Simulation summary

1. CsCl-type CoSi, Pd_Co, 1 out of 16: PBEsol (remark: doubtful) net μ_spin per cell 6.718 μB
2. HfCrRuAl (space group F-43m, cubic), Ti_Cr, 1 out of 8: PBEsol net μ_spin per cell 22 μB, maximum atom-resolved spin moment 2.643 μB
3. Sr2SeBr2, S_Br in a sheet, 1 out of 14: r2SCAN net μ_spin per cell 1 μB, maximum atom-resolved spin moment 0.725 μB
4. In6AlAs2Sb5 (space group Cm, monoclinic), neutral In_Sb (site 1 of 5), simulation box of 42 atoms: r2SCAN (remark: doubtful: the moment doesn't fit the electron count, so bands are partly filled on this k-mesh) net μ_spin per cell 0.666 μB, maximum atom-resolved spin moment 0.084 μB